θ-TaN (P-6m2), (11-20) surface, 10.2 Å film by r2SCAN => work function 4.58 eV; vs lab value: TaN (phase not stated): work function = 4.3 eV (film, approximate, gate metal)
GeSi3 (Cm), neutral Si vacancy (site 1 of 9), 36-atom cell, Ge-rich by AM05 (remark: doubtful: it includes the strain energy of another functional's geometry) => formation energy 3.71 eV
GeCrTe3, V substituting for Cr in a sheet, 16.7% V by HSE06 => ionization energy 5.34 eV
BiSbSeTe₂ (P2₁/m), two-dimensional structure, thickness 1 layer by r2SCAN+rVV10 => ionization energy 5.45 eV
ordered Hf₀.₇₅Zr₀.₂₅O₂ (I4̄2m), neutral V_O (next to 1 Hf and 1 Zr), relative to the pure elements, supercell of 24 atoms by PBEsol => formation energy 6.19 eV
K(110) slab (Im3̄m), t_film = 14.8 Å by PBEsol (remark: doubtful: the k-mesh, or the interpolation on it, may be too coarse) => work function 2.42 eV; vs lab value: work function = 2.39 eV (single crystal, (110) face)
Ba₂SrCdFe₂O₆ (C2/m) by PBE => density of states within about 0.4 eV of the Fermi level 0.326 states/eV per atom, spin polarisation near the Fermi level -48.80 %, largest spin moment on one atom 3.030 μB, energy of mixing from Sr3CdFe2O6 and Ba3CdFe2O6 in the C2/m structure 5.521 meV/atom
ordered In₀.₅Ga₀.₅N(112̄0) slab (P3m1), t_film = 5.0 Å by r2SCAN+D4 => ionization energy 5.47 eV
Mg2GeSiN4 (Pc), C substituting for N (site 1 of 4), 1 in 16 by LDA => net spin moment of the cell 1 μB, largest spin moment on one atom 0.308 μB
TiGeO₄(010) slab (Cmmm), t_film = 6.4 Å by rigid-ion Morse (force field) => surface energy 1.59 J/m2
GeSb2Te4 (R-3m), neutral Sb vacancy, 28-atom cell, from the pure elements by r2SCAN => formation energy 0.37 eV
zinc-blende InP by WC => mean electron effective mass 0.04 m_e; vs lab value: electron mass = 0.08 m_e (zincblende, 298 K)